First-principles data

When an O atom (bonded to Mo, and to Zn of the surface) of intact adsorbed MoO2Cl2 on amorphous InGaZnO4 with 6.9 OH per nm² (coverage 0.86 per nm²) is calculated with PBEsol ΔSCF on r²SCAN+rVV10 geometries (remark: not checked against measurements; one small patch, and a learned potential made the glass; the surface is metastable, as it has a lower form; partly dissociated, with a bond stretched by over 18%; at best metastable, as a reacted form is lower; a bond of the surface opens), the O 1s XPS chemical shift referenced to the O atom bonded to Mo in the free MoO2Cl2 molecule is -2.63 eV.